DFT results

1. bare monoclinic ZrO2(001), etch step CH3F(g) → CH3 (on 1 O) + F (on 2 Zr) (CH3F breaking its C-F bond), 1.07 nm² cell: r2SCAN+rVV10 (remark: the surface is metastable, as it has a lower form; charges from the smooth valence density) Bader charge of the reacting Zr atom at the transition state 2.66 e, Bader charge of the reacting O atom at the transition state -1.22 e, Bader charge of the reacting C atom at the transition state 0.00 e, Bader charge of the reacting F atom at the transition state -0.72 e